First-principles data

Crystal, Space group, Method, Remark, Result
K2NaZn4InF12, Imm2, r2SCAN+rVV10, -, energy above competing phases 35 meV/atom
SrCaAlSbO6, Pc, r2SCAN meta-GGA, -, energy above competing phases 16 meV/atom
HfZrGe2SbTe, No. 129, r2SCAN+rVV10, -, energy above competing phases 12 meV/atom; states at Fermi level 0.21 per eV per atom
Ba5LaTh25P32, No. 10, r2SCAN meta-GGA, -, energy above competing phases 39 meV/atom; states at Fermi level 0.42 per eV per atom
MoPoO5, No. 2, r2SCAN meta-GGA, -, energy above competing phases 2 meV/atom
BeSi4O9, Ccc2, r2SCAN meta-GGA, -, energy above competing phases 35 meV/atom
Hf2Zr4Ru5Pt2, I4/mmm, r2SCAN meta-GGA, -, energy above competing phases 37 meV/atom; states at Fermi level 0.27 per eV per atom
TlSnSbO6, No. 149, r2SCAN meta-GGA, -, energy above competing phases 35 meV/atom
Hf3GeSi5, No. 63, r2SCAN meta-GGA, with spin-orbit coupling, energy above competing phases 33 meV/atom
La3YIr2, No. 166, r2SCAN meta-GGA, with spin-orbit coupling, energy above competing phases 45 meV/atom
Zr33PdAu11C30, No. 143, r2SCAN meta-GGA, -, energy above competing phases 45 meV/atom; states at Fermi level 0.38 per eV per atom
Zn11SnTe8Se4, No. 1, r2SCAN+rVV10, -, energy above competing phases 67 meV/atom; cohesive energy 2.74 eV/atom
Zr32BC24N7, No. 123, r2SCAN meta-GGA, -, energy above competing phases 14 meV/atom
CdAlBS4, No. 82, r2SCAN+rVV10, -, energy above competing phases 17 meV/atom
WRe5Ga6Si6, No. 25, r2SCAN meta-GGA, -, energy above competing phases 57 meV/atom; cohesive energy 5.29 eV/atom; states at Fermi level 0.18 per eV per atom
SnTaO4, No. 15, r2SCAN meta-GGA, -, energy above competing phases 3 meV/atom
NaLiGd2Mg2Si2O8F4, I41/acd, r2SCAN meta-GGA, -, energy above competing phases -2 meV/atom
Ta12Ge2C11, P-3m1, r2SCAN meta-GGA, -, energy above competing phases 38 meV/atom; states at Fermi level 0.37 per eV per atom
KTlSn2O3, No. 198, r2SCAN meta-GGA, with spin-orbit coupling, energy above competing phases 111 meV/atom